Computed values

[rev-vdW-DF2] SiI2CH2CHCH2 on Co/Si-terminated CoSi2(110) (remark: some starts fell apart, so it may be short-lived): shortest bond from adsorbate C to surface Si = 1.93 Å, shortest bond from adsorbate Si to surface Co = 2.19 Å, shortest bond from adsorbate Si to surface Si = 2.89 Å, shortest bond from adsorbate I to surface Co = 2.68 Å, shortest bond from adsorbate I to surface Si = 3.02 Å, longest C-C bond length within the adsorbate = 1.54 Å